Simulation summary

PBEsol at r2SCAN's lattice run on ferroelectric orthorhombic HfO2, V(Hf)-H(i) pair, charge state -1, C1 symmetry finished: H–O bond length at the defect = 0.997 angstrom, H...O separation between the hydrogen of the defect and the closest acceptor it points towards = 1.925 angstrom, O–O bond length at the defect = 1.472 angstrom
HSE06 at r2SCAN's lattice run on Cu2O [Pn-3m], interstitial H, charge +1, Cs symmetry (remark: the structure may be metastable in r2SCAN) finished: H–O bond length at the defect = 0.971 angstrom, H...O separation between the hydrogen of the defect and the closest acceptor it points towards = 2.425 angstrom